Calculated properties

crystal & symmetry & case & functional & result \\
\hline
Hf$_4$SbO$_6$(AsO$_4$)$_3$ & Cm & - & r2SCAN & volume 14 Å³ per atom \\
TlCuZrS$_3$ & Cmcm & - & r2SCAN & computed band gap 0.9 eV \\
Ag$_2$HgGeS$_4$ (001) surface & I$\bar{4}$2m & - & r2SCAN & surface energy 0.3 J/m² \\
cubic perovskite BaNbO$_3$ (100) surface & - & - & r2SCAN & work function 1.8 eV \\
KSm3Ni2Cu6Si6As2 & P-4m2 & - & r2SCAN & shear modulus 48 GPa; Young's modulus 116 GPa \\
Ba$_2$WO$_2$N$_2$ & C2/m & - & r2SCAN & bulk modulus 72 GPa \\
LiAs$_3$O$_8$ & C2/c & start: r²SCAN & G0W0@r²SCAN & least direct gap by G0W0 from r2SCAN 3.92 eV; excess of the least direct gap over the band gap by G0W0 from r2SCAN 0.00 eV \\
Ag$_2$CdGeSe$_4$ & Pc & - & HSE06 & computed band gap 1.3 eV \\
Li$_4$Cu$_2$AsP & Pmn2$_1$ & - & r2SCAN & density 3.15 g/cm³; energy above competing phases 94 meV/atom; cohesive energy 3.07 eV/atom \\
La$_2$MgGeO$_6$ & Fm$\bar{3}$m & - & r2SCAN & computed least direct gap 3.89 eV \\
Ca$_2$BiScO$_6$ & P2$_1$/c & - & PBEsol & density 5.60 g/cm³; energy above competing phases -20 meV/atom \\
Ba2Sr3V3O13 & P-1 & - & r²SCAN+U & computed band gap 2.6 eV \\
ThB$_4$O$_8$ & C2/c & - & HSE06 & volume 9 Å³ per atom \\
Na$_2$TlInS$_4$ & P2/m & - & r2SCAN & net magnetic moment 0.0 μB per atom \\
AlTaMoO$_6$ & Cmmm & - & r²SCAN+rVV10 & volume 10 Å³ per atom \\
BaCaAl4Si4O16 & P-3 & - & r²SCAN+rVV10 & shear modulus 43 GPa; Young's modulus 114 GPa \\
Hf$_2$SnB$_3$ & P$\bar{3}$m1 & - & r2SCAN & net magnetic moment 0.0 μB per atom \\
FeCo$_2$Sn$_3$ & Cmmm & - & PBEsol & volume 17 Å³ per atom \\
(001) KTi2NbN4 surface & P2_1/m, no. 11 & - & r2SCAN & surface energy 0.5 J/m² \\
chalcopyrite CuBSe2 & I-42d & P on Se's site & the study of a defect (r²SCAN, against HSE06's band edges) & defect's formation energy in mid-gap, under the growth that favours it 0.41 eV \\
Ir$_3$PtGaGe$_3$ & Pm & - & r2SCAN & volume 16 Å³ per atom \\
YBi$_3$O$_6$ & Ia$\bar{3}$ & - & HSE06 & computed band gap 3.6 eV \\
Sn3BN3 & P63/m & - & DD-r²SCANH with spin-orbit coupling & computed band gap 0.7 eV \\
TiMnSn$_4$ & P6$_2$22 & - & r2SCAN & density 7.33 g/cm³; energy above competing phases 36 meV/atom; cohesive energy 3.60 eV/atom; states at Fermi level 0.43 per eV per atom \\
Mn$_3$Co$_4$Al (001) surface & I4/mmm & - & r2SCAN & surface energy 2.2 J/m² \\
Ni$_6$As$_5$Te$_3$ & P$\bar{3}$m1 & - & r2SCAN & density 7.28 g/cm³; energy above competing phases 34 meV/atom; cohesive energy 3.75 eV/atom; states at Fermi level 0.47 per eV per atom \\
Tl$_2$Ho$_5$In(AsO$_4$)$_8$ & Pmm2 & - & r²SCAN+rVV10 & density-of-states mass of the electrons 0.43 mₑ; density-of-states mass of the holes 6.92 mₑ; electrons' least distance to the next band, among the states near their edge 0.39 eV; electron mass in the lightest direction 0.38 mₑ; electron mass in the heaviest direction 0.49 mₑ; distance from the electrons' edge to the other spin's 0.00 eV \\
ScPd$_2$Al & I4/mmm & - & r2SCAN & formation energy -0.9 eV per atom \\
WSi & Pnma & (101) surface & r2SCAN & surface energy 2.1 J/m² \\
IrAlSi & Pbca & - & r2SCAN & computed band gap 0.6 eV \\
Nd$_2$CuGa$_3$ & Imm2 & - & PBEsol & formation energy -0.6 eV per atom \\
Ca$_{14}$Ti$_{13}$H$_2$O$_{39}$ & Pm & - & r²SCAN+U & volume 12 Å³ per atom \\